| crystal | symmetry | system | method | remark | result |
|---|---|---|---|---|---|
| InSb2ScSe6 | Pm | - | PET-OMat-S+D3(BJ) (machine-learned potential) | - | V/N 25.8 Å³ per atom |
| HfSSe | P3m1 | -2% biaxial strain in the (0001) plane | PET-OMAD-S+D3(BJ) (machine-learned potential) | without LO-TO splitting | ω_max(Γ) 336 cm⁻¹ |
| Ag2S2Se2SiZn | Fmm2 | - | DD-r2SCANH | - | theoretical band gap 1.91 eV |
| cubic inverse perovskite Ca3GeO | - | +1.5% strain along [001], no Poisson relaxation | r2SCAN | - | strain energy per atom 1.988 meV atom⁻¹; tension-positive uniaxial stress 1.990 GPa |
| PtNiSe4 (platinum nickel selenide) | P2/m | - | r2SCAN+D3(BJ) | - | density of electronic states g(E) within roughly 0.2 eV on either side of the Fermi level 0.391 states/eV per atom |
| Cs2HgGeSe4 | I-42m | - | PET-OMAD-S (machine-learned potential) | - | lowest Γ-point phonon frequency excluding acoustic modes (imaginary reported as negative) 34.84 cm⁻¹ |
| ordered MgP0.5As1.5 | Cmc21 | - | HSE06 | - | V/N 24.3 Å³ per atom |
| HfSnO4 (hafnium tin oxide) | I-4m2 | +1.6% biaxial strain in (110), no Poisson relaxation | r2SCAN | - | strain energy per atom 7.748 meV atom⁻¹; avg. in-plane stress (+ = tension) 5.839 GPa |
| Nb-Cu-Al compound NbCu2Al | P4mm | - | PBEsol | - | lowest Γ-point phonon frequency excluding acoustic modes (imaginary reported as negative) 141.1 cm⁻¹; phonon-induced electrical resistivity parallel to the basal plane at 300 K 10.28 μΩ·cm; phonon-limited resistivity along the c axis at 300 K 12.46 μΩ·cm; λ_e-ph 0.226; 300 K electron mean free path 12.07 nm |
| O4SiTi | Cmmm | - | r2SCAN | - | distance from Si to its farthest first-shell neighbor 1.807 Å |
| SrCaAuAs (strontium calcium gold arsenide) | F-43m | - | LDA | - | ΔE_f -0.99 eV/atom |
| Sr3CuAg2As3 (strontium copper silver arsenide) | R32 | - | PBEsol | - | V/N 23.6 Å³ per atom |
| Ag-Au-Sn compound AgAuSn2 | P4/mmm | - | r2SCAN | - | lowest Γ-point phonon frequency excluding acoustic modes (imaginary reported as negative) 13.83 cm⁻¹ |
| CdHgZn4Se2Te4 | P2 | - | r2SCAN | - | ΔE_f -0.42 eV/atom |
| BaSrCuO2Se | I4/mmm | - | SevenNet-0 (machine-learned potential) | - | ΔE_f -1.80 eV/atom |
| ordered Hf0.5Zr0.5TaGe | I4mm | - | PET-MAD-S 1.6 (machine-learned potential) | - | V/N 18.4 Å³ per atom |
| Co-Sn compound CoSn2 | Fm-3m | - | r2SCAN | - | density of electronic states g(E) within roughly 0.4 eV on either side of the Fermi level 0.612 states/eV per atom |
| Sr2MgAlIn2 | Cm | +1.5% uniaxial strain along [010] | PBEsol | without LO-TO splitting | ω_max(Γ) 232 cm⁻¹ |
| BeS | P42/mnm | - | TASK | - | theoretical direct gap E_g,dir 5.183 eV |
| Ca2MnTeO6 | Fm-3m | - | HSE06 | not the ground state | density 4.768 g/cc; nearest-neighbor distance averaged over all atoms 2.095 Å; lattice constant a 7.936 Å; ⟨d⟩ from the Ca site to its 12 NNs 2.807 Å |
| BaCrNiAs2 (barium chromium nickel arsenide) | I-4m2 | (100) plane strained biaxially by +3.6% | r2SCAN | doubtful | density of electronic states g(E) within roughly 0.2 eV on either side of the Fermi level 0.376 states/eV per atom; spin polarisation in the vicinity of the Fermi level 91.58 %; largest on-site spin moment 2.968 μB; strain energy per atom 22.17 meV atom⁻¹; avg. in-plane stress (+ = tension) 4.406 GPa |
| Sr6AsN | C2/m | -3% uniaxial strain along [100] | HISS | - | theoretical band gap 0.00 eV |
| ordered Mg0.25Cd0.25Zn0.5O | R3m | - | HISS | - | theoretical direct gap E_g,dir 2.807 eV |
| Ca2Al7GaO14 | P1 | - | r2SCAN | - | ⟨ε_∞⟩ 2.732; isotropically averaged refractive index n(λ → ∞) 1.653 |